First-principles data

crystal  system  method  remark  result
gas-phase reaction [BH2Me]2 → 2 BH2Me  -  a collision-limit estimate on ωB97M-V//PBE0-D3(BJ)  not checked against measurements  log10 of an upper bound on the high-pressure rate constant in s⁻¹ (200 °C) 5.0; log10 of an upper bound on the high-pressure rate constant in s⁻¹ (300 °C) 7.5; log10 of an upper bound on the high-pressure rate constant in s⁻¹ (400 °C) 9.2
gas-phase reaction Hf(OH)3 → Hf(OH)2 + OH  -  a collision-limit estimate on r2SCAN-D4//PBE0-D3(BJ)  not checked against measurements  log10 of an upper bound on the high-pressure rate constant in s⁻¹ (200 °C) -43.2; log10 of an upper bound on the high-pressure rate constant in s⁻¹ (300 °C) -32.8; log10 of an upper bound on the high-pressure rate constant in s⁻¹ (400 °C) -25.6
gas-phase reaction ZnMe2(NMe3) → ZnMe2 + NMe3  -  a collision-limit estimate on PBE0-D3(BJ)  not checked against measurements; at the collision or kT/h limit  log10 of an upper bound on the high-pressure rate constant in s⁻¹ (200 °C) 13.0; log10 of an upper bound on the high-pressure rate constant in s⁻¹ (300 °C) 13.1
gas-phase reaction Sb(OMe)3 → Sb(OMe)2 + OMe  -  a collision-limit estimate on PBE0-D3(BJ)  not checked against measurements  log10 of an upper bound on the high-pressure rate constant in s⁻¹ (200 °C) -14.1; log10 of an upper bound on the high-pressure rate constant in s⁻¹ (300 °C) -8.4; log10 of an upper bound on the high-pressure rate constant in s⁻¹ (400 °C) -4.4
gas-phase reaction ZrCl3(OSiH3) → ZrCl3 + OSiH3  -  a collision-limit estimate on CCSD(T)//PBE0-D3(BJ)  not checked against measurements  log10 of an upper bound on the high-pressure rate constant in s⁻¹ (200 °C) -43.1; log10 of an upper bound on the high-pressure rate constant in s⁻¹ (300 °C) -32.3; log10 of an upper bound on the high-pressure rate constant in s⁻¹ (400 °C) -24.7
gas-phase reaction Ru(CO)4(CNMe) → Ru(CO)4 + CNMe  CNMe: methyl isocyanide  a collision-limit estimate on ωB97M-V//PBE0-D3(BJ)  not checked against measurements  log10 of an upper bound on the high-pressure rate constant in s⁻¹ (200 °C) 1.2; log10 of an upper bound on the high-pressure rate constant in s⁻¹ (300 °C) 4.1; log10 of an upper bound on the high-pressure rate constant in s⁻¹ (400 °C) 6.2
the gas-phase reaction IrCp(CO)(OH2) → IrCp(CO) + H2O  -  a collision-limit estimate on CCSD(T)//PBE0-D3(BJ)  not checked against measurements; a ground state's spin is unsure  log10 of an upper bound on the high-pressure rate constant in s⁻¹ (200 °C) 8.5; log10 of an upper bound on the high-pressure rate constant in s⁻¹ (300 °C) 10.1; log10 of an upper bound on the high-pressure rate constant in s⁻¹ (400 °C) 11.2
gas-phase reaction ZrCl4(py) → ZrCl4 + pyridine  py: pyridine  a collision-limit estimate on ωB97M-V//PBE0-D3(BJ)  not checked against measurements  log10 of an upper bound on the high-pressure rate constant in s⁻¹ (200 °C) 7.3; log10 of an upper bound on the high-pressure rate constant in s⁻¹ (300 °C) 9.1; log10 of an upper bound on the high-pressure rate constant in s⁻¹ (400 °C) 10.4
gas-phase reaction Co(iPr-fmd)3 → Co(iPr-fmd)2 + iPr-fmd  iPr-fmd: N,N'-diisopropylformamidinato  a collision-limit estimate on PBE0-D3(BJ)  not checked against measurements; the functionals disagree widely  log10 of an upper bound on the high-pressure rate constant in s⁻¹ (200 °C) 9.3; log10 of an upper bound on the high-pressure rate constant in s⁻¹ (300 °C) 11.8
the gas-phase reaction [ZnHMe]2 → 2 ZnHMe  -  a collision-limit estimate on ωB97M(2)//PBE0-D3(BJ)  not checked against measurements  log10 of an upper bound on the high-pressure rate constant in s⁻¹ (200 °C) 12.1; log10 of an upper bound on the high-pressure rate constant in s⁻¹ (300 °C) 13.0
gas-phase reaction [Y(SH)3]2 → 2 Y(SH)3  -  a collision-limit estimate on CCSD(T)//PBE0-D3(BJ)  not checked against measurements  log10 of an upper bound on the high-pressure rate constant in s⁻¹ (200 °C) -10.5; log10 of an upper bound on the high-pressure rate constant in s⁻¹ (300 °C) -5.2; log10 of an upper bound on the high-pressure rate constant in s⁻¹ (400 °C) -1.4
gas-phase reaction [MoF5]2 → 2 MoF5  -  a collision-limit estimate on CCSD(T)//PBE0-D3(BJ)  not checked against measurements; a ground state's spin is unsure  log10 of an upper bound on the high-pressure rate constant in s⁻¹ (200 °C) 5.4; log10 of an upper bound on the high-pressure rate constant in s⁻¹ (300 °C) 7.9; log10 of an upper bound on the high-pressure rate constant in s⁻¹ (400 °C) 9.6